Simulation summary

WSi3C4 (space group Fmm2); GAM (remark: doubtful: the cells may be in different spin or electronic states, so their differences needn't come from the stated change); volume 11.1 Å³ per atom
Mg4Au2Sn (space group R-3m, no. 166), neutral Mg antisite on the Au site, periodic cell with 28 atoms; AM05; density of states within about 0.4 eV of the Fermi level 0.331 states/eV per atom
PbZrO3 (space group R3c, no. 161); HSE06 (remark: doubtful: two programs disagree under PBEsol); elastic constant C11 190.3 GPa; elastic constant C12 51.65 GPa; elastic constant C33 129.1 GPa; Poisson's ratio (Hill average) 0.182; longitudinal speed of sound in a polycrystal 4.446 km/s
Sr4O3 (space group P-43m, no. 215); SCAN; calculated band gap 0.59 eV
Ga2BP3 (space group P3m1), neutral B vacancy (site 2 of 2), 48-atom cell; HSE06 (remark: doubtful); calculated widest gap near the Fermi level 0.279 eV; net spin moment of the cell 1 μB
ordered Mg0.8Zn0.2Rh (space group P4/mmm, no. 123), (110) surface, 6.5 Å thick film; rev-vdW-DF2; work function 4.71 eV
Li2CuRhO4 (space group P2/m, no. 10), Cu-site Al, 1 in every 4 substituted; LDA; density of states within about 0.4 eV of the Fermi level 0.490 states/eV per atom; spin polarisation near the Fermi level -8.74 %; net spin moment of the cell 0.834 μB; largest spin moment on one atom 0.285 μB
WMo2S5Te (space group P3m1), Se substituting for Te, 1 in 7; r2SCAN+rVV10; lattice constant a 3.223 Å; lattice constant c 19.09 Å; mean distance from the doped site to its 3 nearest neighbours 2.509 Å; change in volume per atom -0.323 %
K2WO3S (space group P-1, no. 2), S-site P, 1 in every 4 substituted; r2SCAN; substitution energy 2.97 eV
CrPt6Au (space group P4/mmm, no. 123), neutral H interstitial defect, periodic cell with 32 atoms; r2SCAN-L; density of states within about 0.4 eV of the Fermi level 1.055 states/eV per atom; spin polarisation near the Fermi level 27.03 %; net spin moment of the cell 10.43 μB; largest spin moment on one atom 2.659 μB
Pt8In2P (space group Cmmm, no. 65), In-site Cd, 1 in every 6 substituted; r2SCAN; lattice constant a 5.612 Å; lattice constant b 5.613 Å; lattice constant c 11.11 Å; mean distance from the doped site to its 12 nearest neighbours 2.851 Å; change in volume per atom -0.080 %
GeSi5 (space group P-6m2, no. 187), neutral Si vacancy (site 2 of 5), Ge-rich limit, 48-atom supercell; mBEEF (remark: doubtful: it includes the strain energy of another functional's geometry); formation energy 3.01 eV